ωB97M-V/SMD//B3LYP-D4 predicts that the aqueous cleavage of the Ge-O bond of Ge(SiH3)3-OH (a cluster model of SiGe) by OH⁻ (3 further explicit waters, etchant at 1 mol/L, associative path) (remark: this method missed its lab check) has a gas-phase electronic term ΔE‡_gas of the Gibbs energy of activation at 25 °C of -85.6 kJ mol⁻¹, a continuum solvation contribution to ΔG‡ at 25 °C of 55.3 kJ mol⁻¹, a ZPE part of the Gibbs barrier (25 °C) of 2.7 kJ mol⁻¹, a thermal enthalpy contribution to the Gibbs free energy of activation at 25 °C of -2.3 kJ mol⁻¹ and an entropic contribution (−TΔS‡) to the Gibbs free energy of activation at 25 °C of 58.8 kJ mol⁻¹.